{"formula": "tetragonal Cu2 Li1 S4 Sb1", "sg": "I-42m, #121", "xc": "DFT (LDA)", "remark": "doubtful: it includes the strain energy of another functional's geometry", "alloy formation enthalpy from the I-42m parent compounds Cu₃SbS₄ and Li₃SbS₄ [meV/atom]": 2.360}